* EuAgIn in #44: r²SCAN electric field gradient V$_{zz}$ at Ag 10.3 ×10²¹ V/m², (V$_{xx}$ − V$_{yy}$)/V$_{zz}$ at the Ag site 0.28, electric field gradient V$_{zz}$ at In 2.37 ×10²¹ V/m², (V$_{xx}$ − V$_{yy}$)/V$_{zz}$ at the In site 0.13, abs(C$_{Q}$) for In 44.2 MHz, max. NQR freq. (In) 7.36 MHz